Compound & Symmetry & Theory & Highest linear electro-optical (Pockels) coefficient [pm/V] & (n³r)_max [pm/V] & Maximum electro-optic figure of merit n³r/ε (ε along the field) [pm/V] \\
\hline
monoclinic Cu2SiS3 & Cc & r²SCAN & 6.44 & 157 & 13.6 \\